Computed values

## TiHfFeLiO₆ in R3
PBEsol+DMFT results
calculated band-gap energy: 2.94 eV

## Ge₂SeTe in Pmc2₁, 2D form, 1-layer-thick film
GW (G0W0 from r²SCAN) results
calculated band-gap energy: 1.59 eV

## RuFe₃Sc₂C₂P₂ in Cm
PBEsol results
atomic volume: 11.9 Å3/atom

## Ti₅Te₄ in I4/m
PBEsol results
unit cell dimension a: 10.08 angstrom
c-axis length: 3.658 angstrom
experiment: a = 10.16, c = 3.77 Å (Te4Ti5 type)

## SnGe4Se2Te3 in R3m
MACE-MPA-0 (machine-learned potential) results
min. optical phonon freq. at Γ (imag. as negative): 28.86 cm^-1

## Zr₂Hf₂S₃Se₅ in P1, P_Se (site 4 of 5), 1 of 10 replaced
r²SCAN+D3(BJ) results
substitution energy E_sub: 2.24 eV

## (001) NiIr₂Ge₄ surface in C2/m, slab thickness = 11.1 Å
PBEsol+DMFT results
long-time d-shell moment in the paramagnet (maximum over sites): 0.047 μB
max. instantaneous d moment: 0.992 μB
QP mass enhancement: 1.037

## Ti10Ga3As3 in P-62m
HSE06 results
density of states within about 0.4 eV of the Fermi energy: 0.440 states/eV per atom

## AlPt₃ in P4/mbm, Mn_Al, 1 of 8 replaced
r²SCAN+rVV10 results
density of states within about 0.4 eV of the Fermi energy: 0.557 states/eV per atom
spin polarization near the Fermi level: 3.71 %
total magnetic moment per cell: 5.018 μB
largest atomic spin magnetic moment: 4.167 μB

## KAgZrF6 in P312, neutral K interstitial, 27-atom cell, from the pure elements
r²SCAN+rVV10 results
remark: doubtful: it includes the strain energy of another functional's geometry
ΔE_f: -2.29 eV

## AuSbS₂ in P1̄, V_S⁰ (site 2 of 2), 32 atoms per supercell
r²SCAN+D3(BJ) results
mean outward relaxation of the nearest neighbours around the defect: -0.202 angstrom
largest displacement of a host atom: 0.971 angstrom

## RhMo₂Ti₂ in I4/mmm
PET-OMat-S (machine-learned potential) results
enthalpy of formation: -0.47 eV per atom

## Ta₂FeO₆ in C2/m
r2SCAN results
unit cell dimension a: 9.805 angstrom
unit-cell edge length b: 3.774 angstrom
c-axis length: 6.598 angstrom
density: 7.692 g/cm^3
average nearest-neighbour interatomic distance: 1.877 angstrom
conventional unit-cell parameter β: 114.7 deg
experiment: Ta2FeO6 (tapiolite, P42/mnm): density = 7.9 g/cm³

## Ga₂Ni₃Sc in P6₃/mmc
PBEsol results
single-crystal elastic constant C33: 210.7 GPa
single-crystal elastic constant C44: 65.06 GPa
Poisson's ratio (Hill): 0.298
longitudinal acoustic velocity (polycrystalline average): 5.669 km s⁻¹
v_t (polycrystal): 3.039 km s⁻¹
θ_D from elastic constants: 427.5 K

## TaCu₂KSe₄ in Pm, Oᵢ⁰, 32-atom cell, chemical potentials of the pure elements
r2SCAN results
ΔE_f: -1.09 eV

## ferroelectric TaLiO₃, Ca_Li, 1 of 8 replaced
PET-OMat-S (machine-learned potential) results
substitution energy E_sub: -1.15 eV

## Ti4In in Immm
HSE06 results
calculated band-gap energy: 0.00 eV

## Zr3Co4Ge2Si2 in Immm, neutral Zr vacancy (12-fold site), 33-atom cell, from the pure elements
SevenNet-0 (machine-learned potential) results
ΔE_f: 3.16 eV

## VLa₂AsO₈ in I4̄m2
M11-L results
electron effective mass: 2.00 mₑ

## MgCd2HgTe4, (11-20) film, about 9 Å thick, with Se for the outermost Te
HSE06 results
calculated minimum direct band gap: 1.889 eV

## TlScGeCl₆, (112̄0)-oriented film, thickness ≈ 10 Å, indices referred to the ordered cell, I substituted for the outermost Cl
PBEsol results
VBM depth below vacuum: 6.52 eV

## (110) Ga₄ZnMg₅ surface in P4/mmm, slab thickness = 4.7 Å
PBEsol results
density of states within about 0.2 eV of the Fermi energy: 0.373 states/eV per atom

## Rh₂La₂MgLiSi₄ in C222
r2SCAN results
compression modulus: 105 GPa

## Y2PdGe in P21/m, (100) surface, 10.8 Å film
LDA results
density of states within about 0.2 eV of the Fermi energy: 0.381 states/eV per atom